DFT results

Calculations on phosphorus incorporated on the silicon sublattice (site 7 of 7) in SiC (Cm) (x_P = 7.14%) with LDA yield a density of states within about 0.4 eV of the Fermi level of 0.116 states/eV per atom. Calculations on SnAl4Ag3Ba2 (C222) with r2SCAN+SOC yield a density of states within about 0.4 eV of the Fermi level of 0.506 states/eV per atom.